Calculated properties

HSE06 predicts that a Mg substitutional on C (Mg_{C}) in orthorhombic Si₂CN₄ [Aea2] (remark: this charge state isn't settled) has a distance from the Mg atom to its nearest neighbour, N (charge +4) of 2.12 Å, a displacement of the Mg atom from the lattice site (charge +4) of 2.95 Å, a distance from the Mg atom to its nearest neighbour, N (charge +3) of 2.11 Å, a displacement of the Mg atom from the lattice site (charge +3) of 2.85 Å, a distance from the Mg atom to its nearest neighbour, N (charge +2) of 2.09 Å and a displacement of the Mg atom from the lattice site (charge +2) of 2.79 Å.